Computed values

Task: estimate the PBEsol result for the band of the bend of CH bonded to two C and Hf (mixed with the C-C stretch of CH bonded to two C and Hf; the 4th highest in wavenumber of 6 such; 2 modes per cell) at the reacting site after the step Si-H* + Hf(MeCp)2Me(OMe) → Si-Hf(MeCp)2(OMe)* + CH4 on Si(100)-(2×1), with one H on each dimer atom (1.2 nm² cell) (remark: not checked against measurements; the product may have lower forms).
Answer: infrared intensity (per cell, field normal to the surface) 1.5 km/mol

Q: What does r2SCAN+rVV10 give for the band of the bend of OH bonded to Si (mixed with the twist of CH2 bonded to C and N; the highest in wavenumber of 3 such; one mode per cell) at the reacting site after the step O-H* + SiMe3(NC4H8) → O-SiMe2(NC4H8)* + CH4 on a-SiO<sub>2</sub> terminated by OH at an areal density of 4.1 nm⁻² (1.5 nm² per periodic cell) (remark: not checked against measurements; one small patch, and a learned potential made the glass; the product may have lower forms)?
A: The infrared intensity (per cell, field normal to the surface) is 37 km/mol.

Task: estimate the r2SCAN+rVV10 result for the band of the Si-N stretch of NH2 bonded to Si (2 modes per cell) at the reacting site after the step N-H* + HfCp(NMe2)3 → N-Hf(C5H5)(NMe2)2* + HNMe2 on β-Si<sub>3</sub>N<sub>4</sub>(0001) with surface densities of 6.0 nm⁻² for NH<sub>2</sub> and 6.0 nm⁻² for NH (1.5 nm² per periodic cell) (remark: not checked against measurements; the product may have lower forms).
Answer: infrared intensity (per cell, field normal to the surface) 2.0 km/mol

Task: estimate the r2SCAN+rVV10 result for the band of the skeletal bend at N bonded to two C and Ta (mixed with the Ta-N stretch of N bonded to two C and Ta; rock of CH3 bonded to N; one mode per cell) at the reacting site after the step Ta(NMe2)5 → Ta(NMe2)4* + NMe2* on Ru(0001) with no preadsorbed species (1.0 nm² per periodic cell) (remark: not checked against measurements; the product may have lower forms).
Answer: infrared intensity (per cell, field normal to the surface) 7.8 km/mol